DFT results

| Crystal | Symmetry | Case | lab value | Theory | Remark | Result |
|---|---|---|---|---|---|---|
| orthorhombic Hg₂Nb₂O₇ | Ima2 | - | - | r²SCAN, of the electrons alone, at long wavelengths | - | index of refraction (n) 2.563; double refraction 0.076 |
| orthorhombic O₃TiTl₂ | Pnma | - | - | HSE06, on the structure from r²SCAN+rVV10 | - | optical dielectric constant ε∞ calculated with HSE06 5.63 |
| TiGe2TeF6 | P1 | - | - | r²SCAN+rVV10 | - | calculated density 3.95 g/cm^3; energy above the lowest-energy combination of other phases 90 meV/atom; cohesive energy (E_coh) 4.50 eV/atom |
| orthorhombic Bi₂F₈O₄Pb₅ | Imm2 | - | - | r²SCAN+rVV10 | - | magnetization M 0.00 μB/atom |
| SrGa2Ge2O8 | P21/c | - | - | DD-r²SCANH with spin-orbit coupling | - | DD-r2SCANH minimum direct gap minus fundamental gap 0.00 eV |
| orthorhombic Ba₂GaLaO₅ | Ima2 | start: r²SCAN | - | GW (G0W0@r²SCAN) | - | calculated VBM–CBM gap 5.90 eV |
| rhombohedral Ca₃CuN₄Zr₂ | R3m | - | - | r²SCAN+rVV10, for the best-conducting or the mean polarisation | - | ħω_p of the lowest plasmon (most conductive polarisation or polarisation average) 13.07 eV |
| monoclinic GeCl₂ (germanous chloride) | P2₁/c | - | - | r²SCAN | - | electron effective mass m* 0.56 m_e |
| trigonal Ca₂Cl₃NNa₂ | P3̄m1 | - | - | r²SCAN | - | volume per atom 20.1 Å³ per atom |
| LaPt | Cmcm | - | - | r²SCAN+rVV10 | - | calculated density 11.14 g/cm^3; energy above the lowest-energy combination of other phases -89 meV/atom; cohesive energy (E_coh) 6.41 eV/atom; total density of states (TDOS) at EF 0.73 per eV per atom |
| rhombohedral CrLiSe₂ | R3̄m | - | - | HSE | - | calculated Eg (direct) 2.18 eV |
| rhombohedral S₄Y₅ | R3̄m | - | - | GGA-PBEsol | - | isochoric thermal pressure coefficient γV at 300 K calculated with PBEsol 2.90 MPa/K; absolute value of the thermal pressure coefficient at 300 K (PBEsol) 2.90 MPa/K |
| monoclinic ordered GaI₀.₅Cl₃.₅ | C2 | - | - | r²SCAN+rVV10 | - | volume per atom 29.6 Å³ per atom |
| monoclinic AlSe₃Y | C2/m | - | - | rev-vdW-DF2 | - | volume per atom 26.8 Å³ per atom |
| monoclinic NaO₅PTi | C2/c | - | - | r²SCAN | - | volume per atom 11.2 Å³ per atom |
| rhombohedral Be₁₁Pd₂ | R3m | - | - | r²SCAN | - | calculated density 4.46 g/cm^3; energy above the lowest-energy combination of other phases 31 meV/atom; cohesive energy (E_coh) 4.11 eV/atom; total density of states (TDOS) at EF 0.10 per eV per atom |
| NaCaZn2Ge2 | P-3m1 | - | - | r²SCAN | - | calculated density 4.59 g/cm^3; cohesive energy (E_coh) 2.66 eV/atom; total density of states (TDOS) at EF 0.443 per eV per atom |
| trigonal Cu₂P₂Th | P3̄m1 | - | - | r²SCAN | - | calculated density 7.74 g/cm^3; energy above the lowest-energy combination of other phases 27 meV/atom; cohesive energy (E_coh) 4.98 eV/atom |
| rhombohedral CsTaO₃ (cesium metatantalate) | R3m | - | - | r²SCAN | without LO-TO splitting | highest optical phonon frequency at Γ 610 cm⁻¹ |
| hexagonal BaIn₂ | P6₃/mmc | - | - | r²SCAN | - | formation energy from the elements -0.64 eV/atom |
| Y2Ti3MoO12 | P21/c | - | - | r²SCAN, of the electrons alone, at long wavelengths | - | index of refraction (n) 2.390; double refraction 0.228 |
| tetragonal AsSeTh | P4/nmm | - | - | r²SCAN | - | calculated density 8.75 g/cm^3; energy above the lowest-energy combination of other phases 13 meV/atom; cohesive energy (E_coh) 5.42 eV/atom; total density of states (TDOS) at EF 0.32 per eV per atom |
| orthorhombic GeO₄Ti | Cmmm | temperature: 300 | - | r²SCAN | - | highest principal lattice thermal conductivity (LTC) at 300 K from an r2SCAN phonon BTE calculation 28.53 W/m-K; lowest directional κL at 300 K (r2SCAN) 13.12 W/m-K; κL,max/κL,min (r2SCAN, 300 K) 2.2; direction-averaged phonon thermal conductivity of the isotopically pure crystal at 300 K from the Boltzmann transport equation with r2SCAN 19.85 W/m-K; mean relative phonon linewidth at 300 K (BTE, r2SCAN) 2.3 %; MFP below which phonons contribute 50% of κ_lat at 300 K (r²SCAN, BTE) 25.5 nm |
| trigonal Cd₅CsTl₄ | P3̄m1 | - | - | r²SCAN | - | formation energy from the elements -0.03 eV/atom |
| tetragonal Nd₂O₅Se₂Ti₂ | I4/mmm | - | - | r²SCAN | without LO-TO splitting | highest optical phonon frequency at Γ 865 cm⁻¹ |
| orthorhombic Ca₂SnO₄ (dicalcium stannate) | Pbam | - | - | r²SCAN | - | effective hole mass mh* along the direction of largest mass 4.16 m_e; energy separation to the next band at the valence band maximum 0.05 eV; minimum interband spacing to the next-higher band over near-edge electron states 1.30 eV; smallest energy separation to the next band among states near the valence band maximum 0.00 eV; energy separation between the CBM and the opposite-spin conduction band edge 0.00 eV; magnitude of the exchange splitting of the valence band edge 0.00 eV |
| hexagonal In₂Sr | P6₃/mmc | - | - | r²SCAN+rVV10 | - | current spin polarization P (majority minus minority) 0.0 %; √⟨v_F²⟩ 5.27 10⁵ m/s; ωp,min over all directions 1.15 eV; ρ0λ 108.3 10⁻¹⁶ Ω m²; ρλ figure of merit along the optimum axis 89.2 10⁻¹⁶ Ω m²; (ρλ)_max (worst axis) 189.8 10⁻¹⁶ Ω m² |
| rhombohedral BaSiF₆ (barium fluosilicate) | R3̄m | - | density = 4.29 g/cm³ (294 K) | r²SCAN | - | calculated density 4.44 g/cm^3; energy above the lowest-energy combination of other phases -159 meV/atom; cohesive energy (E_coh) 5.34 eV/atom |
| monoclinic CdCs₂Se₄Ti | C2/c | - | - | r²SCAN with independent particles and HSE06's gap | - | independent-particle electronic dielectric constant 4.90; polarization anisotropy of the absorption onset 0.15 eV; theoretical maximum solar cell efficiency for a film 500 nm thick 9.9 %; optical absorption coefficient α at 589 nm 0.00 per μm |
| tetragonal Al₃Li₅P₂Si₂ | P4̄m2 | temperature: 300, carriers: holes, doping: 19 | - | r²SCAN | - | AMSET hole mobility along the second-best axis at 300 K 244 cm²/(V s); Fröhlich scattering fraction for holes in the impurity-free crystal at 300 K 74 %; 1/τ_POP (holes, pure crystal, 300 K) 18.0 per ps; μp from AMSET at 300 K and 10¹⁹ holes/cm³ 126 cm²/(V s); AMSET-predicted p-type electrical conductivity at a carrier density of 10¹⁹ cm⁻³ and T = 300 K 202 S/cm; deformation potential constant for holes 3.6 eV |
| Ca₃Ge₃Lu₂O₁₂ garnet | - | temperature: 300 | - | Boltzmann equation in PET-MAD, on a structure that the potential relaxed and DFT didn't | - | Tr(κL)/3 at 300 K (BTE, ML interatomic potential) 3.04 W/m-K; phonon thermal conductivity in the direction of highest conductivity at 300 K from Boltzmann transport calculations with an ML potential 3.04 W/m-K; lattice thermal conductivity along the least conductive direction at 300 K (BTE, machine-learned potential) 3.04 W/m-K; max-to-min anisotropy ratio of the phonon thermal conductivity at 300 K from BTE calculations with a machine-learned force field 1.00; MLIP-BTE average κ_lat at 300 K with no isotope scattering 3.05 W/m-K; phonon ⟨Γ/ω⟩ at 300 K (MLIP, BTE) 1.9 % |
| CaSbSe2I | C2/m | - | - | r²SCAN+rVV10 | - | volume per atom 31.0 Å³ per atom |